{"formula": "GeSi3", "sg": "R3", "case": "As substituting for Ge (site 2 of 3), 1 in 6", "xc": "DFT (PBEsol)", "unit-cell parameter a [Å]": 6.725, "unit cell dimension c [Å]": 19.07, "⟨d_NN⟩ (dopant site, 4-fold coordination) [Å]": 2.449, "lattice volume change on a per-atom basis [%]": 0.099}